When gaseous Ir(NMe2)3 (name: tris(dimethylamido)iridium) is calculated with ωB97M-V without VV10//ωB97X-D3(BJ) (remark: not checked against measurements), the rotationally averaged electronic polarisability in the static limit is 23.4 Å^3.
We ran ωB97M-V without VV10//ωB97X-D3(BJ) on gaseous HfCpF3 (name: (cyclopentadienyl)trifluorohafnium) (remark: not checked against measurements) and found that its rotationally averaged electronic polarisability in the static limit is 12.5 Å^3.
When gaseous OsF (name: osmium monofluoride) is calculated with ωB97M-V without VV10//ωB97X-D3(BJ) (remark: not checked against measurements), the rotationally averaged electronic polarisability in the static limit is 7.50 Å^3.
When gaseous ClO3 (name: chlorine trioxide) is calculated with ωB97M-V without VV10//ωB97X-D3(BJ) (remark: not checked against measurements), the rotationally averaged electronic polarisability in the static limit is 4.56 Å^3.
We ran ωB97M-V without VV10//ωB97X-D3(BJ) on gaseous HfF2(NMe2) (name: (dimethylamido)difluorohafnium) (remark: not checked against measurements) and found that its rotationally averaged electronic polarisability in the static limit is 12.5 Å^3.
When gaseous ReF3 (name: rhenium trifluoride) is calculated with ωB97M-V without VV10//ωB97X-D3(BJ) (remark: not checked against measurements), the rotationally averaged electronic polarisability in the static limit is 6.10 Å^3.
When gaseous In(NMe2) (name: (dimethylamido)indium) is calculated with ωB97M-V without VV10//ωB97X-D3(BJ) (remark: not checked against measurements), the rotationally averaged electronic polarisability in the static limit is 12.5 Å^3.
When gaseous MoHF2 (name: difluorohydridomolybdenum) is calculated with ωB97M-V without VV10//ωB97X-D3(BJ) (remark: not checked against measurements), the rotationally averaged electronic polarisability in the static limit is 6.11 Å^3.